B1 ThC, (100) surface plane | r2SCAN+rVV10 | E_vac − EF 2.9 eV
La3CuGe2 (lanthanum copper germanide) [Pnma], (100) surface plane | r2SCAN | E_vac − EF 3.0 eV
TaNiB2 (tantalum nickel boride) [Pnma], (201) surface plane, NSP calculation | r2SCAN | E_vac − EF 4.8 eV
rock salt HgPo, (331) surface plane | r2SCAN+rVV10 | E_vac − EF 4.8 eV